{"compound": "Cd1 Mg1 O4 Zn2", "space_group": "P-42m, no. 111", "system": "neutral Zn vacancy, 32-atom cell, from the pure elements", "method": "DFT (r2SCAN)", "formation energy [eV]": 6.22}
{"compound": "N1 P3 V5", "space_group": "P6₃/mcm, no. 193", "system": "neutral vanadium vacancy (8-fold site), 36-atom cell, from the pure elements", "method": "DFT-PBEsol", "formation energy [eV]": 0.75}
{"compound": "Pb1 S4 Sn2 Zn1", "space_group": "Cm, no. 8", "system": "neutral S vacancy (site 4 of 4), 32-atom cell, from the pure elements", "method": "PET-OMAD-S (machine-learned potential)", "formation energy [eV]": 2.10}
{"compound": "Au4Cu", "space_group": "I4/mmm", "system": "neutral Au vacancy (next to 12 Au), 25-atom cell, Au-rich", "method": "r²SCAN+SOC", "remark": "doubtful: it includes the strain energy of another functional's geometry", "formation energy [eV]": 0.50}
{"compound": "In2GaPSb2", "space_group": "P3m1", "system": "neutral Sb vacancy (next to 3 Ga and 1 In), 24-atom cell, from the pure elements", "method": "DFT (LDA)", "remark": "doubtful: it includes the strain energy of another functional's geometry", "formation energy [eV]": 2.94}
{"compound": "In2 N6 Sc3 Y1", "space_group": "P-3m1, no. 164", "system": "neutral In vacancy, 36-atom cell, from the pure elements", "method": "r²SCAN+D3(BJ)-ATM", "formation energy [eV]": 5.92}
{"compound": "Fe4 Nb5 Si4", "space_group": "I4/m, no. 87", "system": "neutral Si vacancy, 26-atom cell, from the pure elements", "method": "hybrid DFT (HSE06)", "remark": "doubtful: it includes the strain energy of another functional's geometry", "formation energy [eV]": -5.57}
{"compound": "Zr2Ti6Si7Ge", "space_group": "Cm", "system": "neutral Zr-on-Ti antisite (site 3 of 5), 32-atom cell, from the pure elements", "method": "DFT (r2SCAN)", "formation energy [eV]": -0.29}
{"compound": "Ag1 Ca3 S8 Y3", "space_group": "R-3m, no. 166", "system": "neutral Ag self-interstitial, 30-atom cell, from the pure elements", "method": "DFT (LDA)", "remark": "doubtful: it includes the strain energy of another functional's geometry", "formation energy [eV]": -0.25}
{"compound": "Ir3 Mn1", "space_group": "I4/mmm, no. 139", "system": "neutral Ir antisite on the Mn site, 32-atom cell, Ir-rich", "method": "r²SCAN+rVV10", "remark": "doubtful: it includes the strain energy of another functional's geometry", "formation energy [eV]": 0.04}
{"compound": "Ag3 Al1 Ca2 Ga4", "space_group": "P-4m2, no. 115", "system": "neutral Ca vacancy, 30-atom cell, from the pure elements", "method": "DFT (r2SCAN)", "formation energy [eV]": 3.23}
{"compound": "Ir3 Sc5", "space_group": "P-1, no. 2", "system": "neutral Ir vacancy (9-fold site), 32-atom cell, Sc-rich", "method": "hybrid DFT (HSE06)", "remark": "doubtful: it includes the strain energy of another functional's geometry", "formation energy [eV]": 0.34}